Calculated properties

tetragonal CoCu (P4/mmm), 3 + 3 superlattice / PBE / resistivity times mean free path, ρλ (mean over directions): 7.216 10⁻¹⁶ Ω m² / resistivity times mean free path, ρλ (in the basal plane): 6.785 10⁻¹⁶ Ω m² / resistivity times mean free path, ρλ (along c): 8.264 10⁻¹⁶ Ω m²
tetragonal IrPd (P4/mmm), 1 + 1 superlattice / PBEsol / resistivity times mean free path, ρλ (mean over directions): 4.804 10⁻¹⁶ Ω m² / resistivity times mean free path, ρλ (in the basal plane): 4.907 10⁻¹⁶ Ω m² / resistivity times mean free path, ρλ (along c): 4.613 10⁻¹⁶ Ω m² / Poisson's ratio (Hill average): 0.304 / longitudinal speed of sound in a polycrystal: 5.205 km/s / transverse speed of sound in a polycrystal: 2.764 km/s
hexagonal CoIr (P-6m2), 3 + 3 superlattice / PBEsol / resistivity times mean free path, ρλ (mean over directions): 6.333 10⁻¹⁶ Ω m² / resistivity times mean free path, ρλ (in the basal plane): 5.747 10⁻¹⁶ Ω m² / resistivity times mean free path, ρλ (along c): 7.957 10⁻¹⁶ Ω m²